Cu16Cd8ThSi7Te32 [P-42m, #111] / HSEsol / D_calc 5.99 g cm⁻³ / energy above the convex hull of competing phases 36 meV per atom